compound	symmetry	case	theory	remark	result	measured
BaCaPd₂Zn₂ intermetallic	P-3m1, #164	-	r2SCAN meta-GGA	metallic, and in good metals electrons carry most of the heat	B/G ratio 2.77; speed of sound (longitudinal) 3.61 km/s; transverse acoustic velocity 1.78 km/s; Debye sound velocity v_D 2.00 km/s; characteristic Debye temperature Θ 208 K; minimum lattice thermal conductivity 0.49 W/m-K	-
MgSiF6·6H2O	P21/c	-	r2SCAN+rVV10	-	theoretical bandgap energy 6.5 eV	-
americium vanadium oxide (Am₆VO₁₂)	R-3, #148	-	r2SCAN meta-GGA	-	americium site moment 5.13 μB; vanadium site moment 0.66 μB	-
scheelite-type lead tungstate	-	-	HSE06 hybrid DFT	-	theoretical bandgap energy 4.4 eV	band gap 3.9 eV (scheelite)
cesium silver gallium fluoride (CsAg₂GaF₆)	R-3, #148	-	r2SCAN meta-GGA	-	nearest-neighbour Ga–F distance 1.90 Å; nearest-neighbour Ag–F distance 2.34 Å; nearest-neighbour Cs–F distance 2.97 Å	-
La₈NiCu₂ intermetallic	C2/m, #12	-	r2SCAN meta-GGA	-	imaginary part of the interband dielectric function at 0.5 eV 95; imaginary part of the interband dielectric function at 0.75 eV 67; imaginary part of the interband dielectric function at 1 eV 50; imaginary part of the interband dielectric function at 1.25 eV 42; imaginary part of the interband dielectric function at 1.5 eV 35; imaginary part of the interband dielectric function at 2 eV 24	-
SrMgZnIn₂ intermetallic	I4mm, #107	-	r2SCAN meta-GGA	-	wavelength of the reflectance dip 610 nm; reflectivity at the dip 57 %	-
thallium mercury scandium bromide (TlHgScBr₆)	P312, #149	-	r2SCAN+rVV10	-	VB1–VB2 splitting 0.53 eV	-
Ca2CrAsO6	P21/m	-	r2SCAN+U	-	second-order elastic constant C11 300 GPa; second-order elastic constant C12 124 GPa; second-order elastic constant C13 125 GPa; second-order elastic constant C22 326 GPa; second-order elastic constant C23 114 GPa; second-order elastic constant C33 293 GPa	-
rubidium magnesium plutonium bromide (RbMgPuBr₆)	P-31c, #163	-	r2SCAN+rVV10	-	effective mass of electrons 40.00 m_0	-
Ti₄IrBi₂ intermetallic	I4/mcm, #140	193Ir Mössbauer resonance	r2SCAN meta-GGA	-	δ_IS (Ir, rel. to Ir metal) 2.41 mm/s	-
strontium magnesium rhodium arsenide (Sr₂MgRh₄As₃)	P-4m2, #115	-	r2SCAN meta-GGA	-	PDOS(E_F) of strontium 4d orbitals per eV per atom of Sr 0.44; PDOS(E_F) of rhodium 4d orbitals per eV per atom of Rh 0.68; PDOS(E_F) of arsenic 4s orbitals per eV per atom of As 0.026; PDOS(E_F) of arsenic 4p orbitals per eV per atom of As 0.57	-
CuSc₂SbO₆	R3, #146	-	r2SCAN meta-GGA	-	average Bader charge of Cu 0.74 e; average Bader charge of Sc 2.13 e; average Bader charge of Sb 2.99 e; average Bader charge of O -1.33 e	-
BaTiTeO₆	P-31c, #163	-	r2SCAN meta-GGA	-	V/N 15 Å³ per atom	-
Ta₃SeBr₄Cl₃	P3m1, #156	-	r2SCAN+rVV10	-	main component V_zz of the EFG tensor at Ta -17.8 ×10²¹ V/m²; quadrupole asymmetry parameter for tantalum 0.15; magnitude of the Ta quadrupole coupling constant 1363 MHz; highest Ta NQR frequency 291 MHz; main component V_zz of the EFG tensor at Se 0.62 ×10²¹ V/m²; quadrupole asymmetry parameter for selenium 0.00	-
indium molybdenum oxide (InMoO₄)	C2/c, #15	-	r2SCAN+U	-	E above hull 42 meV per atom; ρ_calc 6.61 g cm⁻³	-
Sc4RhAg3	P4/mmm	-	r2SCAN meta-GGA	-	PDOS(E_F) of scandium 3d orbitals per eV per atom of Sc 0.84; PDOS(E_F) of rhodium 4d orbitals per eV per atom of Rh 0.56; PDOS(E_F) of silver 4d orbitals per eV per atom of Ag 0.074	-
yttrium bismuth selenide (Y₆BiSe₄)	Cmcm, #63	-	r2SCAN+rVV10	-	DOS-weighted average of E − E_F over occupied Se 4p states -5.06 eV	-
BN₂S₂OF₇	P2₁/m, #11	-	r2SCAN meta-GGA	-	band gap E_g neglecting spin-orbit coupling (r2SCAN) 6.23 eV	-
europium selenide	Pm-3m, #221	-	r2SCAN+rVV10	-	⟨V_Bader⟩(Eu) 20.3 Å^3; ⟨V_Bader⟩(Se) 30.6 Å^3	-
Na3TcBr7	Cm	-	r2SCAN+rVV10 shifted to the HSE06 gap	-	theoretical onset energy in excess of the band gap E_g 0.05 eV; photon energy at which the direct absorption coefficient reaches 10 μm⁻¹ 2.45 eV; absorption coefficient at 589 nm from direct transitions 0.00 per μm; ideal solar conversion efficiency of a 0.5 micron thick PV cell without phonon-assisted absorption 13.3 %	-
tantalum nickel sulfide (TaNi₂S₃)	P2₁/m, #11	-	r2SCAN+rVV10	-	second-order elastic constant C46 27.6 GPa	-
zinc indium selenide	R3m, #160	-	r2SCAN+rVV10 shifted to the HSE06 gap	-	theoretical onset energy in excess of the band gap E_g 0.08 eV; photon energy at which the direct absorption coefficient reaches 10 μm⁻¹ 2.14 eV; absorption coefficient at 589 nm from direct transitions 8.9 per μm; ideal solar conversion efficiency of a 0.5 micron thick PV cell without phonon-assisted absorption 20.5 %	-
K₂Se₂S	Cmc2₁, #36	-	r2SCAN+rVV10	-	hole effective mass along the a axis 1.5 m_0; hole mass parallel to the c-axis 2.3 m_0; b-axis hole mass m_h,b 29 m_0	-